With DFT-PBEsol, we obtain for Cu$_{2}$HgSiSeS$_{3}$ [Cm] (carriers: holes, per-atom: 0.1) a T$_{c}$ at a hole doping level of 0.1 per atom of 0.1 K, a T$_{c}$ (anisotropic, 0.1 holes/atom) of 0.2 K, an e-ph coupling parameter with 0.1 electrons removed per atom of 0.33 and a logarithmic average phonon frequency ω$_{log}$ at 0.1 holes per atom of 13.3 meV.
Calculations on MgCd$_{2}$Se$_{3}$ [Imm2] (carriers: holes, per-atom: 0.1) with DFT-PBEsol yield a T$_{c}$ at a hole doping level of 0.1 per atom of 0.0 K, a T$_{c}$ (anisotropic, 0.1 holes/atom) of 0.0 K, an e-ph coupling parameter with 0.1 electrons removed per atom of 0.28 and a logarithmic average phonon frequency ω$_{log}$ at 0.1 holes per atom of 6.8 meV.